Simulation summary

1. ZnBeMgTe3 [P3m1], neutral Be-on-Zn antisite, 24-atom host supercell: DFT (PBEsol) calculated largest energy gap near the Fermi level 1.859 eV, calculated E_gap (HOMO-LUMO) 1.859 eV
2. AgYCaSrSe4 [P2/m]: DFT (PBEsol) electron effective mass m* 0.41 m_e
3. MgCd2Hf3N6 [P31m]: DFT (PBEsol) ΔE_f -1.05 eV per atom
4. Al6P5Sb [C2], (100) slab, thickness t = 5.9 Å: HISS calculated energy gap 0.96 eV
5. Al3Cu4 [R3m], substitutional Zn on the Al site (site 3 of 3), with 8.33% zinc: r2SCAN meta-GGA lattice parameter along the a axis 2.710 Å, unit cell dimension c 43.21 Å, average bond length at the dopant site (12 nearest neighbors) 2.645 Å, ΔV/V (per-atom volumes) -0.528 %
6. AlAu5Mg [P4/mmm], neutral Au-site vacancy (11-fold site), 28-atom host supercell: DFT (PBEsol) mean density of states in a window of roughly ±0.4 eV centred on E_F 0.308 states/eV per atom
7. BaPo [Fm-3m], Cs substituting for Ba, 1 in 16: mBEEF (remark: doubtful: it includes the strain energy of another functional's geometry) ΔE_sub 2.88 eV
8. Zn3GeSb4 [I-42m], neutral C interstitial, relative to the pure elements, supercell of 32 atoms: r2SCAN meta-GGA formation enthalpy 2.94 eV
9. Hf2In5, (100) film, about 10 Å thick, with Tl for the outermost In: DFT (PBEsol) work function φ 3.84 eV
10. Mo3Nb2Ta [Cmm2], (100) slab, thickness t = 9.6 Å: r2SCAN meta-GGA γ_surf 3.22 J m⁻²
11. SnNiPd [P-62m], (10-10) slab, thickness t = 18.4 Å: r2SCAN meta-GGA work function φ 4.68 eV
12. Ta3Ti3C4Si2 [P-3m1]: HSE06 hybrid DFT mean density of states in a window of roughly ±0.4 eV centred on E_F 0.279 states/eV per atom